DFT results

According to r2SCAN, Ca2Sc2CAs2 in P-6m2 (+3.6% uniaxial strain along [0001], other dimensions held) (remark: without LO-TO splitting) has a top zone-centre optical mode of 380 cm^-1.